Calculated properties

| Compound | Symmetry | Method | Result | experimental value |
|---|---|---|---|---|
| orthorhombic La1 Pd1 | #63 | DFT (r2SCAN) | ΔHf -0.84 eV/atom | formation enthalpy -150 kJ/mol, or -0.79 eV/atom (298 K, high temperature calorimetry) |
| tetragonal Cs1 P2 W2 | #139 | DFT-PBE | D_calc 7.96 g/cm3; ΔE vs. competing phases 114 meV atom⁻¹; cohesive energy 5.15 eV/atom; D(EF) 0.14 per eV per atom | - |